[r2SCAN meta-GGA] monoclinic ZrO2 (P21/c, No. 14), complex formed by a C substitutional on O and a C substitutional on O, charge +1, at a 3-fold site of O, C1 symmetry, atom: the other of the defect's two C, with 1 C and 3 Zr as neighbours: on-site force constant along the stiffest axis (all other atoms fixed) = 63.8 eV/Å², second-largest eigenvalue of the single-atom Hessian (all other atoms frozen) = 8.50 eV/Å², smallest eigenvalue of the on-site force-constant matrix with all other atoms held fixed = 7.15 eV/Å²
[harmonic transition-state theory on optB88-vdW//rev-vdW-DF2] the reaction SiFI3* → SiI3* + F* on Si-terminated hexagonal MoSi2(10-11) (remark: the same calculation in rev-vdW-DF2 missed its lab check on barriers; the surface itself rearranges; an adsorbate has partly split): log10 of the reverse rate constant in s⁻¹ at 300 °C, per site at unit coverages = -3.5
[HSE06-D3(BJ)//r2SCAN+rVV10] unpassivated clean InP(110) surface, reaction Te (adatom) + P (top layer) → Te (top layer) + P (adatom) (an adatom's exchange into the top layer), A = 1.47 nm² per surface cell (remark: not checked against measurements): activation energy = 1.09 eV, activation energy of the reverse reaction = 0.75 eV
[r2SCAN meta-GGA] amorphous Ga2O3, metal with a share of the trapped electrons at interstitial H (charge -1; with two electrons trapped on metals) (remark: such values missed their lab check; a learned potential made the glass; some sites may ionize in a larger cell; most sites include a lasting rearrangement of the glass): magnitude of the ⁷¹Ga quadrupole coupling constant C_Q, averaged over 60 sites where the metal is Ga = 25.4 MHz, absolute ⁷¹Ga C_Q (lowest of 60 sites where that metal is Ga) = 9.9 MHz, maximum absolute ⁷¹Ga quadrupolar coupling constant C_Q among 60 sites where that atom is Ga = 46.9 MHz, 1σ width of the distribution of ⁷¹Ga quadrupolar coupling magnitudes C_Q over 60 sites where that atom is gallium = 6.4 MHz, average magnitude of ⁷¹Ga C_Q in GaO_3 environments (45 sites) = 25.7 MHz, average magnitude of ⁷¹Ga C_Q in GaO_4 environments (14 sites) = 23.1 MHz
[DD-PBE0] interstitial H in amorphous In-Sn-Zn-O with an In:Sn:Zn atomic ratio of 3:1:2 (remark: a learned potential made the glass; not checked against measurements; some of its traps are shallow in r2SCAN, and may ionise in a larger cell): std. dev. over samples of the +1/-1 transition energy level, most stable site for each charge = 0.13 eV
[r2SCAN+rVV10 on rescaled rev-vdW-DF2 geometries] inward diffusion of P at the TiN(100) surface, 1.4 P/nm², surface → subsurface (2.15–4.3 Å), most stable sites (remark: not checked against measurements; the saddle leads to a state with a displaced host atom): overall barrier height excluding zero-point energy = 9.75 eV
[r2SCAN molecular dynamics] clean Ge(100)-p(2×2) buckled-dimer surface after addition of 0.8 HCl per nm², recoil ejection of GeCl from the surface, 6.716 eV center-of-mass recoil of GeCl along the outward normal, with its Ge atom 2.04 Å below the highest atom and 3 Ge-Ge bonds to the substrate, cell area 1.28 nm², T = 0 K, one trajectory: GeCl kinetic energy perpendicular to the surface at 16.19 fs = 5.89 eV, GeCl kinetic energy perpendicular to the surface at 31.59 fs = 4.47 eV, GeCl kinetic energy perpendicular to the surface at 51.39 fs = 3.24 eV, GeCl kinetic energy perpendicular to the surface at 73.39 fs = 2.46 eV, GeCl kinetic energy perpendicular to the surface at 99.79 fs = 1.81 eV, GeCl kinetic energy perpendicular to the surface at 128.39 fs = 1.31 eV
[r2SCAN+rVV10 with HSE06 band edges] tetragonal GaAlSb2 (P-4m2, No. 115), Mo substitutional on Al, alloy with an ordered atomic arrangement (remark: such peaks were too low in GaN): emission peak energy for radiative hole capture in charge state 0 = 0.50 eV
[DFT (PBEsol)] hydroxylated (-111) surface of monoclinic HfO2 with 2.3 terminal OH/nm² and 2.3 bridging OH/nm², band of the Hf-O stretch of OH bonded to Hf (one mode per cell) at the reacting site before the step O-H* + TiCl4 → O-TiCl3* + HCl, in-plane cell area of 1.3 nm²: average length of the stretching bonds = 2.049 Å
[HSE06 hybrid DFT] rutile SnO2 (P42/mnm), Zn on Sn's site next to interstitial H, charge 0, spin 1/2, about C1 symmetry, nucleus: Zn with 4 O at 1.95 to 2.18 Å, part of the defect, 2.35 Å from the atom with the most spin (remark: the isotropic part lacks core polarization): zinc-67 hyperfine interaction along the principal axis of weakest coupling = -3.11 MHz, principal component of A(⁶⁷Zn) with the second-largest absolute value = -3.49 MHz, ⁶⁷Zn HFC tensor eigenvalue of greatest magnitude = -3.78 MHz
[collision-limit rate theory on ωB97M-V//ωB97X-D3(BJ)] gas-phase ligand exchange ScCp2Cl + AlH3 → ScHCpCl + AlH2Cp (remark: not checked against measurements; no saddle was found, and the real rate may be far lower; the pair may be trapped as a complex): log10 per-collision reaction probability (upper bound, 100 °C, high-pressure limit) = -16.4, log10 per-collision reaction probability (upper bound, 200 °C, high-pressure limit) = -12.5, log10 per-collision reaction probability (upper bound, 300 °C, high-pressure limit) = -10.0, log10 per-collision reaction probability (upper bound, 400 °C, high-pressure limit) = -8.2
[a collision-limit estimate on ωB97M-V//PBE0-D3(BJ)] gas-phase reaction Ir(C5Me5)(chd) → Ir(C5Me5) + chd, chd: 1,3-cyclohexadiene (remark: not checked against measurements): upper-bound log10 k(p→∞) at 200 °C, with k in s⁻¹ = -28.8, upper-bound log10 k(p→∞) at 300 °C, with k in s⁻¹ = -20.1, upper-bound log10 k(p→∞) at 400 °C, with k in s⁻¹ = -14.0
[ωB97X-D3(BJ)] intermediate of the gas-phase ligand exchange MoCp2Cl2 + Al(CH3)3 → Mo(CH3)Cp2Cl + Al(CH3)2Cl, singlet, whose only reacting bonds are the old Al-C and the new Al-Cl, off the path (remark: spin-contaminated): Al–Cl distance (bond formed in the reaction) = 2.30 Å, aluminum-chlorine bond order from Mayer analysis for the bond that the reaction forms = 0.68
[DFT-LDA] Ba/W co-doped tetragonal ZrO2 (P42/nmc) with 3.12% Ba and 3.12% W on the cation sites, σ = 0, single SQS configuration, Zr30BaWO64 (remark: not checked against measurements): smallest of the three pseudocubic lattice parameters = 5.055 Å, intermediate-length cell edge in the pseudocubic setting = 5.071 Å, max(a_pc, b_pc, c_pc) = 5.146 Å
[PBEsol on r2SCAN geometries] bare silicon (100) with p(2×2) dimer buckling, one impact of a neutral 35 eV Ar atom, launched straight down at a 0 K slab, toward a spot 0.1 Å from the highest Si atom, on a line 0.10 Å from a top Si and 1.82 Å from another Si 1.4 Å below the top (remark: not checked against measurements; the slab is thin for this impact; not converged with the k-mesh; one trajectory, not a mean): net energy change of the relaxed slab plus any departed species at rest, relative to the pristine slab and the free projectile = 4.32 eV
[HSE06 on r2SCAN geometries] amorphous-phase In2O3, In atom (bonded to 6 O; 3.63 Å from the defect) at an O vacancy with one H 2.5 Å away (charge -1; as H on metal; the missing O was bonded to 3 In; the metals nearest to the vacant site are In at 1.7 Å, In at 2.0 Å, In at 2.5 Å, In at 3.3 Å and In at 4.0 Å) (remark: such values missed their lab check, which had only other elements; a learned potential made the glass; it may ionize in a larger cell; metals trap two of the electrons, and in HSE06 such forms are almost never as stable as charge +1): ¹¹⁵In quadrupolar coupling constant C_Q = -200 MHz
[r2SCAN on r2SCAN+rVV10 geometries] bare Ta(110) slab, Mo atom (in C5MoO5; bonded to 5 C, and to 2 Ta of the surface) of the adsorbed product of the step Mo(CO)6 → Mo(CO)5* + CO*, 0.81 nm⁻² coverage (remark: the product may have lower forms): ground-state QTAIM charge of Mo = 1.12 e, atoms-in-molecules (AIM) charge on Mo with the core vacancy present and its charge counted = 0.72 e, increase in the adsorbate's Bader electron population with the core hole (an overestimate of the charge transfer) = 1.02
[HISS + one-dimensional multiphonon theory with HSE06 coupling] zinc-blende GaAs, complex formed by a Zn substitutional on Ga and an As vacancy, net spin moment: 0 μB for charge +2, 1 μB for charge +1 (remark: one charge is never the lowest (negative U); from an extrapolated curve; such values missed their lab check badly, and real capture can be far faster): hole trapping cross-section at 300 K, direct multiphonon mechanism, trap charge +1 before capture = 6.9e-16 cm²
[RPBE//r2SCAN+rVV10] NiCl2(10-14) with one added NiCl2 unit, reaction Ni(C2H5)* + Cl* → NiCl(C2H5)(g) at the added Ni atom (originally bonded to 4 Cl), surface area of 1.44 nm² per cell (remark: not checked against measurements; another spin state is close in energy): etch product desorption energy = 0.75 eV
[rev-vdW-DF2 on r2SCAN+rVV10 geometries] free-standing monolayer 1T-PtSe2 with one Pt vacancy and one adsorbed Zn atom (remark: the same calculation in r2SCAN+rVV10 missed its lab check; may not be converged; the highest hop lies on one face, not in the crossing): transition-state energy relative to the isolated atom, for passage through the sheet = 0.03 eV, energy change from an adatom on the pristine sheet to the transition state for crossing the sheet = 0.00 eV
[r2SCAN+rVV10//rev-vdW-DF2] cyclo[C(CH2CH3)CH2CH2CH2CH]* + * → cyclo[C(CH2CH3)CH2CH2CHCH]* + H* on RuAl(110) (Al/Ru-terminated) (remark: not checked against measurements; the slab's lower magnetic state isn't used): reaction energy relative to isolated adsorbed species, without coadsorbate interactions = -0.56 eV
[rev-vdW-DF2] O2* → 2 O* on hfac-precovered Ir(211) (1.6 hfac nm⁻²), 1.82 nm² cell, hfac: hexafluoroacetylacetonate (remark: not checked against measurements): reaction energy relative to isolated adsorbed species, without coadsorbate interactions = -2.01 eV
[TASK] interstitial oxygen near the interface between amorphous ZrO2 and the underlying amorphous Al2O3, 5.3 Å from interface 1 in a-ZrO2, bonded to 3 Zr for q = +2 and to 3 Zr for q = -2 (remark: one site in one model; a metastable level in HSE06; the glass itself may hold the carrier; its depth differs with its charge; the same calculation in HSE06 missed its lab check): thermodynamic charge-state transition energy (+1/0) measured from the valence band top of amorphous ZrO2 = 0.09 eV
[HSE06 on r2SCAN geometries] Zn2SnO4 (P4122) with 12.5% of the Zn sites occupied by W (3.1×10²¹ cm⁻³), neutral dopant in a periodic supercell, site coordinated by 6 O, undoped r2SCAN lattice parameters, site symmetry 2, without SOC (remark: this method missed its lab check): free-carrier optical mass for light polarised along c (rigid-band host, equal electron concentration) = 0.556 m0, optical effective mass perpendicular to the c axis (undoped host, rigid bands, same electron concentration) = 0.573 m0